DFT results

With ωB97M-V/SMD//B3LYP-D4 with no outer waters, we obtain for [Cu(C₅H₅N)(H₂O)₄]2+ in water (square pyramidal, doublet, ligand bound by 1 ring N; ligand, in any protonation state: pyridine) a Wiberg bond index between Cu and the ring N of the ligand of 0.28, a smallest Cu–O(water) Wiberg bond index (WBI) of 0.07 and a largest Cu–O(water) Wiberg bond index of 0.18. With ωB97M-V/SMD//B3LYP-D4 with no outer waters, we obtain for aqueous [Cu(C3H4N2)2]⁺ (linear, singlet, ligand bound by 2 ring N, protonated at ring N ×2; ligand, in any protonation state: pyrazole) a Wiberg bond index between Cu and the ring N of the ligand of 0.28. With ωB97M-V/SMD//B3LYP-D4 with no outer waters, we obtain for the aqueous species Cu(C₃H₃NS)(H₂O)₃⁺ (distorted tetrahedral, singlet, ligand bound by 1 ring N; ligand, in any protonation state: thiazole) a Wiberg bond index between Cu and the ring N of the ligand of 0.22, a smallest Cu–O(water) Wiberg bond index (WBI) of 0.07 and a largest Cu–O(water) Wiberg bond index of 0.10. Calculations on aqueous [Cu(C6H4N3)(H2O)4]⁺ (square pyramidal, doublet, ligand bound by 1 ring N; ligand, in any protonation state: benzotriazole) with ωB97M-V/SMD//B3LYP-D4 with no outer waters yield a Wiberg bond index between Cu and the ring N of the ligand of 0.29, a smallest Cu–O(water) Wiberg bond index (WBI) of 0.07 and a largest Cu–O(water) Wiberg bond index of 0.18.